First-principles data

Within r²SCAN, Cu8Ag(10-11) surface [R-3] (film 15.1 angstroms in thickness) is found to have a surface energy of 1.80 J/m2.
Within MEAM (force field), a (0001) slab of Rh (rhodium metal) [R-3m] (film 13.1 angstroms in thickness) is found to have a surface energy of 2.52 J/m2.
The (10-10) surface of CuIn [P6/mmm] (15.3 Å film) was studied in BEEF-vdW (remark: doubtful: it includes the strain energy of another functional's geometry), where its surface energy equals 0.72 J/m2.
Ga2Sr5(001) surface [C2/c] (film 4.0 angstroms in thickness) was studied in r2SCAN+SOC (remark: doubtful: it includes the strain energy of another functional's geometry), where its surface energy equals 0.50 J/m2.
The (101) surface of Sr2SbBr [I41/amd] (5.8 Å film) was studied in r²SCAN, where its surface energy equals 0.40 J/m2.
The (11-20) surface of CsMnInCl6 [P312] (13.1 Å film) was studied in optB88-vdW (remark: doubtful: it includes the strain energy of another functional's geometry), where its surface energy equals 0.29 J/m2.
Within MACE-MPA-0 (machine-learned potential), GaAgSr2(010) surface [Amm2] (film 4.5 angstroms in thickness) is found to have a surface energy of 0.46 J/m2.
Heusler SnCo2Ti(110) surface (film 4.2 angstroms in thickness) was studied in PBEsol, where its surface energy equals 1.75 J/m2.
Within PBEsol, Bi2Ca3Sb(10-10) surface [P63/mcm] (film 14.3 angstroms in thickness) (remark: doubtful) is found to have a surface energy of 0.60 J/m2.
Within r²SCAN, the (001) surface of La3PAs2 [Immm] (12.9 Å film) is found to have a surface energy of 1.18 J/m2.
SnZr2(100) surface [Pnma] (film 8.9 angstroms in thickness) was studied in r²SCAN, where its surface energy equals 1.68 J/m2.
Within HSE06, Ga2Co3Ge2(100) surface [Immm] (film 3.9 angstroms in thickness) (remark: doubtful: it includes the strain energy of another functional's geometry) is found to have a surface energy of 1.49 J/m2.